gas-phase reaction MoCpMe(CO)3 + SiH4 → MoCpH(CO)3 + SiH3Me by CCSD(T)//PBE0-D3(BJ) (remark: not checked against measurements; oxidative addition wasn't searched) => apparent enthalpy barrier of the single step at 298 K, relative to infinitely separated reactants 203.2 kJ/mol
gas-phase formation of Pt(CH3)Cl(CO)2 and CH4 from Pt(CH3)2(CO)2 and HCl by protonolysis by r²SCAN-D4//ωB97X-D3(BJ) (remark: the same calculation in ωB97M-V missed its lab check on activation energies) => 298 K activation enthalpy for the singlet channel measured from the separated-reactant asymptote 67.3 kJ/mol
gas-phase reaction ZrEt(OMe)3 → ZrH(OMe)3 + C2H4 by ωB97M-V//PBE0-D3(BJ) (remark: not checked against measurements) => H_TS − H_reactants at 298 K, single step 135.8 kJ/mol, single-step Gibbs free energy barrier at 298 K and 1 bar 141 kJ/mol, single-step Gibbs free energy barrier at 500 K and 1 bar 143 kJ/mol, single-step Gibbs free energy barrier at 700 K and 1 bar 146 kJ/mol
gas-phase reaction TeF2 + H2O → TeF(OH) + HF by ωB97M(2)//PBE0-D3(BJ) (remark: not checked against measurements; the barrier from the reactants' complex may be much higher) => apparent enthalpy barrier of the single step at 298 K, relative to infinitely separated reactants 20.9 kJ/mol
gas-phase reaction ScCl3 + H2O → ScCl2(OH) + HCl by ωB97M(2)//ωB97M-V (remark: not checked against measurements; the saddle lies below the separated products; the reactants first form a complex; a lower saddle may have been missed; the barrier from the reactants' complex may be much higher) => apparent enthalpy barrier of the single step at 298 K, relative to infinitely separated reactants -31.7 kJ/mol
gas-phase reaction GaBr3 + H2O → GaBr2(OH) + HBr by ωB97M(2)//ωB97M-V (remark: not checked against measurements; the saddle lies below the separated products; the barrier from the reactants' complex may be much higher) => apparent enthalpy barrier of the single step at 298 K, relative to infinitely separated reactants 40.9 kJ/mol
the gas-phase reaction (CH3)3CNH2 → CH3C(CH2)CH3 + NH3 by r²SCAN-D4//PBE0-D3(BJ) (remark: the same calculation in ωB97M-V missed its lab check on main-group barriers) => transition-state enthalpy relative to reactants at 298 K, one step 276.9 kJ/mol
the gas-phase reaction HfCl3(OEt) → HfCl3(OH) + C2H4 by CCSD(T)//PBE0-D3(BJ) (remark: not checked against measurements) => H_TS − H_reactants at 298 K, single step 261.3 kJ/mol
gas-phase formation of Sc(HCOO)Br2 and HBr from ScBr3 and HCOOH by protonolysis by PW6B95-D3(BJ)//ωB97X-D3(BJ) (remark: the same calculation in ωB97M-V missed its lab check on activation energies; the saddle lies below the separated products) => 298 K activation enthalpy for the singlet channel measured from the separated-reactant asymptote -58.6 kJ/mol
the gas-phase reaction Nb(NtBu)(NMe2)3 → Nb(NtBu)H(NMe2)2 + MeN=CH2 by PBE0-D3(BJ) (remark: not checked against measurements; the saddle lies below the separated products) => H_TS − H_reactants at 298 K, single step 187.1 kJ/mol, activation entropy ΔS‡ at T = 298 K and p = 1 bar for a single step -4 J/(mol K)
gas-phase formation of BBr2Cl and SiH2BrCl from BBr3 and SiH2Cl2 via ligand exchange by PW6B95-D3(BJ)//ωB97X-D3(BJ) (remark: not checked against measurements) => 298 K activation enthalpy for the singlet channel measured from the separated-reactant asymptote 101.7 kJ/mol
gas-phase reaction NbH(OEt)4 → Nb(OEt)3 + EtOH by r²SCAN-D4//PBE0-D3(BJ) (remark: not checked against measurements; the saddle lies below the separated products) => H_TS − H_reactants at 298 K, single step 203.8 kJ/mol